Calculated properties

methyl-terminated amorphous SiO2 with residual OH (2.8 Si-CH3 and 1.4 OH per nm²), a model of SiOCH, reaction O-H* + TiBr4 → O-TiBr3* + HBr at a full inhibitor layer of (dimethylamino)trimethylsilane (bound by SiMe3(NMe2) + H* → SiC3H9* + C2H7N; 0.7 per nm²), 1.45 nm² cell | HSE06-D3(BJ)//r2SCAN+rVV10 (remark: not checked against measurements; one patch of a glass that a learned potential made; the slab may have a lower form) | transition-state energy referenced to the reactants at infinite separation 0.36 eV | transition-state energy relative to the adsorbed state 1.11 eV | TS energy on the inhibited surface relative to that on the uninhibited surface, each at its best site 0.56 eV | reaction energy before product desorption, relative to the separated reactants -0.21 eV | reaction energy from the separated reactants to the separated products 0.27 eV